tetragonal TaMoN (P4/nmm) by PBEsol+DMFT -> largest lasting moment of a d shell in the paramagnet 0.057 μB, largest instantaneous moment of a d shell 1.709 μB, mass enhancement of the quasiparticles 1.051
B20 nickel monosilicide (P213) by PBEsol+DMFT -> largest lasting moment of a d shell in the paramagnet 0.032 μB, largest instantaneous moment of a d shell 0.963 μB, mass enhancement of the quasiparticles 1.116
tetragonal Ru2PtPd (P4/mmm) by PBEsol+DMFT -> largest lasting moment of a d shell in the paramagnet 0.336 μB, largest instantaneous moment of a d shell 1.640 μB, mass enhancement of the quasiparticles 1.270
trigonal Mo3S2Se4 (P-3m1) by PBEsol+DMFT -> largest lasting moment of a d shell in the paramagnet 0.146 μB, largest instantaneous moment of a d shell 1.790 μB, mass enhancement of the quasiparticles 1.112
tetragonal SrMnCuP2 (I-4m2) by PBEsol+DMFT (remark: not the ground state) -> largest lasting moment of a d shell in the paramagnet 2.666 μB, largest instantaneous moment of a d shell 3.044 μB
Sr2RuGa (R3m), -0.75% biaxial strain in the (0001) plane by PBEsol+DMFT -> largest lasting moment of a d shell in the paramagnet 0.097 μB, largest instantaneous moment of a d shell 1.376 μB, mass enhancement of the quasiparticles 1.087
orthorhombic FeCo3B2 (Fmm2) by PBEsol+DMFT -> largest lasting moment of a d shell in the paramagnet 1.456 μB, largest instantaneous moment of a d shell 2.156 μB, mass enhancement of the quasiparticles 2.228
tetragonal ScMnAsO (P4/nmm) by PBEsol+DMFT -> largest lasting moment of a d shell in the paramagnet 3.186 μB, largest instantaneous moment of a d shell 3.433 μB
Mn3Fe2NiAl6 (Cmmm) by PBEsol+DMFT -> largest lasting moment of a d shell in the paramagnet 2.416 μB, largest instantaneous moment of a d shell 2.838 μB
WMoSe3Te (P3m1) by PBEsol+DMFT -> largest lasting moment of a d shell in the paramagnet 0.000 μB, largest instantaneous moment of a d shell 1.768 μB
cubic HfFe5 (F-43m), at 5 GPa by PBEsol+DMFT -> largest lasting moment of a d shell in the paramagnet 2.436 μB, largest instantaneous moment of a d shell 2.715 μB
orthorhombic VMoP2 (Pmc21) by PBEsol+DMFT -> largest lasting moment of a d shell in the paramagnet 0.221 μB, largest instantaneous moment of a d shell 1.861 μB, mass enhancement of the quasiparticles 1.220
delafossite cuprous aluminate (R-3m), +1.5% biaxial strain in the (10-10) plane, other dimensions held by PBEsol+DMFT -> largest lasting moment of a d shell in the paramagnet 0.000 μB, largest instantaneous moment of a d shell 0.353 μB
trigonal WVS3Se (P3m1) by PBEsol+DMFT -> largest lasting moment of a d shell in the paramagnet 0.497 μB, largest instantaneous moment of a d shell 1.820 μB, mass enhancement of the quasiparticles 1.471
B20 CoSi (P213) by PBEsol+DMFT -> largest lasting moment of a d shell in the paramagnet 0.071 μB, largest instantaneous moment of a d shell 1.314 μB, mass enhancement of the quasiparticles 1.270
isoferroplatinum (FePt3), -1.6% biaxial strain in the (001) plane by PBEsol+DMFT (remark: not the ground state) -> largest lasting moment of a d shell in the paramagnet 2.882 μB, largest instantaneous moment of a d shell 3.025 μB
trigonal VMoSe3Te (P3m1) by PBEsol+DMFT -> largest lasting moment of a d shell in the paramagnet 0.656 μB, largest instantaneous moment of a d shell 1.898 μB, mass enhancement of the quasiparticles 1.599
orthorhombic Co3Ga2Ge (Cmmm), +2.4% shear strain between [100] and [001] by PBEsol+DMFT -> largest lasting moment of a d shell in the paramagnet 0.324 μB, largest instantaneous moment of a d shell 1.377 μB, mass enhancement of the quasiparticles 1.613
orthorhombic HfTaNbC3 (Imm2), -1.5% uniaxial strain along [100] by PBEsol+DMFT -> largest lasting moment of a d shell in the paramagnet 0.095 μB, largest instantaneous moment of a d shell 1.652 μB, mass enhancement of the quasiparticles 1.026
rhombohedral Zr2VMo2 (R-3m), on the lattice of Ti2VMo2 by PBEsol+DMFT -> largest lasting moment of a d shell in the paramagnet 0.216 μB, largest instantaneous moment of a d shell 1.862 μB, mass enhancement of the quasiparticles 1.106
orthorhombic W2RuPt (Cmmm) by PBEsol+DMFT -> largest lasting moment of a d shell in the paramagnet 0.039 μB, largest instantaneous moment of a d shell 1.517 μB, mass enhancement of the quasiparticles 1.047
L12 Ni3Fe (Pm-3m), +1.2% biaxial strain in the (001) plane by PBEsol+DMFT -> largest lasting moment of a d shell in the paramagnet 2.569 μB, largest instantaneous moment of a d shell 2.776 μB
orthorhombic V5Si (Cmmm) by PBEsol+DMFT -> largest lasting moment of a d shell in the paramagnet 0.347 μB, largest instantaneous moment of a d shell 1.895 μB, mass enhancement of the quasiparticles 1.304
CoB2O4 (C2/c) by PBEsol+DMFT (remark: not the ground state) -> largest lasting moment of a d shell in the paramagnet 2.887 μB, largest instantaneous moment of a d shell 2.906 μB